compound & space group & case & method & remark & result & experiment \\
\hline
tetragonal YTiGe & #129 & - & revPBE & - & density of states N(E) averaged over approximately E$_{F}$ ± 0.2 eV 1.042 states/eV per atom & - \\
tetragonal RuCoNiSi$_{6}$ & #107 & at a pressure of 4.5 GPa & PBEsol & - & density of states N(E) averaged over approximately E$_{F}$ ± 0.2 eV 0.345 states/eV per atom & - \\
trigonal Rb$_{5}$Ag$_{3}$ & #156 & - & PBE & - & density of states N(E) averaged over approximately E$_{F}$ ± 0.2 eV 0.524 states/eV per atom & - \\
cubic NiZn$_{3}$ & #221 & cell parameters taken from NiPt$_{3}$ & r2SCAN & - & density of states N(E) averaged over approximately E$_{F}$ ± 0.2 eV 0.378 states/eV per atom; average Fermi velocity 9.040 10⁵ m/s; largest atomic spin magnetic moment 0.000 Bohr magnetons & - \\
rhombohedral ZrVN$_{2}$ & #166 & at a pressure of 8 GPa & vdW-DF-cx & - & density of states N(E) averaged over approximately E$_{F}$ ± 0.2 eV 0.480 states/eV per atom; average Fermi velocity 4.467 10⁵ m/s & - \\
monoclinic In$_{2}$Sb$_{2}$SeTe$_{5}$ & #8 & - & RPBE+D3 & - & density of states N(E) averaged over approximately E$_{F}$ ± 0.2 eV 0.246 states/eV per atom & - \\
monoclinic NbPtSe$_{4}$ & #10 & at a pressure of 8 GPa & GFN1-xTB (tight binding) & doubtful: it relaxed to a cell whose proportions differ from the given one's by over 8% & density of states N(E) averaged over approximately E$_{F}$ ± 0.2 eV 1.053 states/eV per atom & - \\
FeCo & R-3m & on the lattice of FePd & PBEsol & - & density of states N(E) averaged over approximately E$_{F}$ ± 0.2 eV 1.248 states/eV per atom; average Fermi velocity 2.597 10⁵ m/s; spin polarization P close to the Fermi level -73.42 %; largest atomic spin magnetic moment 2.745 Bohr magnetons & unstrained FeCo (Pm-3m): ordered moment 2.8 μB (for Fe, ordered alloy, approximate, neutron diffraction and magnetization) \\
1T-platinum diselenide & #164 & -1% biaxial strain parallel to (0001) & MS2 & - & density of states N(E) averaged over approximately E$_{F}$ ± 0.2 eV 0.183 states/eV per atom; average Fermi velocity 4.431 10⁵ m/s & - \\
Ag5CuSn2 & Pmm2 & -3% biaxial strain in the (100) plane, other dimensions held & revTPSS & - & density of states N(E) averaged over approximately E$_{F}$ ± 0.2 eV 0.229 states/eV per atom & - \\
trigonal HfZrTaO$_{6}$ & #156 & applied [11-20]–[0001] shear of +2.25% & PBE & - & density of states N(E) averaged over approximately E$_{F}$ ± 0.2 eV 0.676 states/eV per atom; energy relative to the unstrained structure 1.867 meV per atom; shear stress 2.600 GPa & - \\
tetragonal KCuVN$_{2}$ & #115 & - & PBEsol & - & density of states N(E) averaged over approximately E$_{F}$ ± 0.2 eV 0.398 states/eV per atom; spin polarization P close to the Fermi level 37.87 %; largest atomic spin magnetic moment 0.812 Bohr magnetons & - \\
C15 SrPd2 & Fd-3m & on the lattice of SrRh2 & PW91+SOC & - & density of states N(E) averaged over approximately E$_{F}$ ± 0.2 eV 0.445 states/eV per atom & - \\
C15 ZrMo$_{2}$ & #227 & - & r2SCAN & - & density of states N(E) averaged over approximately E$_{F}$ ± 0.2 eV 0.513 states/eV per atom & - \\
Co2PtNi & Pmmm & - & PBEsol & - & density of states N(E) averaged over approximately E$_{F}$ ± 0.2 eV 1.149 states/eV per atom; average Fermi velocity 2.823 10⁵ m/s; spin polarization P close to the Fermi level -71.65 %; largest atomic spin magnetic moment 1.847 Bohr magnetons & - \\
tetragonal LiCdH$_{2}$ & #123 & - & r2SCAN & - & density of states N(E) averaged over approximately E$_{F}$ ± 0.2 eV 0.168 states/eV per atom; average Fermi velocity 8.987 10⁵ m/s & - \\
hexagonal diplatinum silicide & - & -1.5% biaxial strain parallel to (0001) & PBEsol & - & density of states N(E) averaged over approximately E$_{F}$ ± 0.2 eV 0.214 states/eV per atom; energy relative to the unstrained structure 3.863 meV per atom; average in-plane stress (tensile positive) -3.130 GPa & - \\
cubic Mn$_{3}$Pt & #221 & - & PBEsol & not the ground state & density of states N(E) averaged over approximately E$_{F}$ ± 0.2 eV 1.206 states/eV per atom; average Fermi velocity 3.488 10⁵ m/s; spin polarization P close to the Fermi level 15.64 %; G$_{H}$ 194.0 GPa; polycrystalline Young's modulus (Hill) 476.8 GPa; C$_{11}$ 471.4 GPa & - \\
orthorhombic TaNbO$_{4}$ & #65 & at a pressure of 3 GPa & PBE & - & density of states N(E) averaged over approximately E$_{F}$ ± 0.2 eV 0.469 states/eV per atom & - \\
ZnSbAsO & P4/nmm & at 3 GPa & PBEsol & - & density of states N(E) averaged over approximately E$_{F}$ ± 0.2 eV 0.131 states/eV per atom & - \\
RuIrGe & P4/nmm & - & PBE & - & density of states N(E) averaged over approximately E$_{F}$ ± 0.2 eV 1.392 states/eV per atom & - \\
Ge2Si3C3Sn2 & R3m & +2.4% biaxial strain in the (0001) plane, other dimensions held & PBE & - & density of states N(E) averaged over approximately E$_{F}$ ± 0.2 eV 0.096 states/eV per atom; energy relative to the unstrained structure 13.92 meV per atom; average in-plane stress (tensile positive) 5.220 GPa & - \\
Fe2Co2Ni & C2/m & at 2.5 GPa & PBE & - & density of states N(E) averaged over approximately E$_{F}$ ± 0.2 eV 0.938 states/eV per atom; spin polarization P close to the Fermi level -63.05 %; largest atomic spin magnetic moment 2.578 Bohr magnetons & - \\
hexagonal NbSTe & #187 & - & PBE & - & density of states N(E) averaged over approximately E$_{F}$ ± 0.2 eV 1.126 states/eV per atom & - \\
Cu2CoAl & P3m1 & - & revTPSS & - & density of states N(E) averaged over approximately E$_{F}$ ± 0.2 eV 0.684 states/eV per atom; average Fermi velocity 3.712 10⁵ m/s & - \\
tetragonal BaFe$_{2}$PAs & #107 & under uniaxial strain of +3.6% in the [110] direction, other dimensions fixed & LAK & - & density of states N(E) averaged over approximately E$_{F}$ ± 0.2 eV 0.571 states/eV per atom & - \\
hexagonal VBC & #187 & +1.2% biaxial strain parallel to (11-20) & PBE & - & density of states N(E) averaged over approximately E$_{F}$ ± 0.2 eV 0.609 states/eV per atom; average Fermi velocity 4.250 10⁵ m/s & - \\
cubic MnCoS & #216 & at a pressure of 6 GPa & WC & - & density of states N(E) averaged over approximately E$_{F}$ ± 0.2 eV 0.574 states/eV per atom; average Fermi velocity 2.657 10⁵ m/s; spin polarization P close to the Fermi level 99.73 %; largest atomic spin magnetic moment 3.157 Bohr magnetons & - \\
tetragonal Sr$_{2}$TiNbO$_{6}$ & #123 & +1.2% biaxial strain parallel to (110) & WC & - & density of states N(E) averaged over approximately E$_{F}$ ± 0.2 eV 0.213 states/eV per atom; energy relative to the unstrained structure 4.389 meV per atom; average in-plane stress (tensile positive) 4.513 GPa & - \\
TaNbN2 & P-6m2 & +3.6% biaxial strain in the (10-10) plane & PBEsol+SOC & - & density of states N(E) averaged over approximately E$_{F}$ ± 0.2 eV 0.183 states/eV per atom; average Fermi velocity 4.082 10⁵ m/s & - \\
alpha-tin & - & - & PBE+D2 & doubtful & density of states N(E) averaged over approximately E$_{F}$ ± 0.2 eV 0.056 states/eV per atom & - \\
cubic AlWMoNi & #216 & - & LDA & - & density of states N(E) averaged over approximately E$_{F}$ ± 0.2 eV 0.849 states/eV per atom; average Fermi velocity 3.053 10⁵ m/s & - \\